{"formula": "Sr2Cu", "sg": "C2/m", "case": "neutral Cu vacancy, 36-atom cell, Cu-rich", "xc": "HSE06 hybrid DFT", "remark": "doubtful: it includes the strain energy of another functional's geometry", "ΔEf [eV]": 0.48}
{"formula": "Ba3 Sb3 Y1", "sg": "C2/c", "case": "neutral antimony vacancy (next to 6 Ba and 1 Y), pure-element reservoirs, 28-atom supercell", "xc": "HSE06 hybrid DFT", "remark": "doubtful: it includes the strain energy of another functional's geometry", "ΔEf [eV]": 3.48}